[HSE] Al2MoO6 in P42/mnm: calculated band gap Eg = 2.21 eV
[r²SCAN] orthorhombic Ca7SiN6 in Pbcn: V/N = 15.2 A^3/atom
[r2SCAN+rVV10] AgZn2InTe4 in I-4, temperature: 300: maximum directional lattice thermal conductivity at 300 K from the Boltzmann transport equation with r2SCAN = 3.92 W/m·K, r2SCAN-BTE orientationally averaged lattice thermal conductivity at 300 K in the isotopically pure limit = 3.82 W/m·K, τ_4ph⁻¹/τ_tot⁻¹ for heat-carrying modes (r2SCAN-BTE, T = 300 K) = 22.6 %, cutoff MFP giving half of the total lattice thermal conductivity at 300 K by the BTE with the r2SCAN meta-GGA = 142.1 nm, lattice contribution to the thermal conductivity along a at 300 K (Boltzmann transport, r2SCAN functional) = 3.92 W/m·K, b-axis lattice thermal conductivity at 300 K from the Boltzmann transport equation with r2SCAN = 3.92 W/m·K
[r²SCAN] RuP in P21/c: D_calc = 8.16 g/cm^3, decomposition energy (negative if stable) = -23 meV atom⁻¹, total density of states (TDOS) at EF = 0.24 per eV per atom [experiment: RuP (Pnma): density = 8.194 g/cm³ (x-ray)]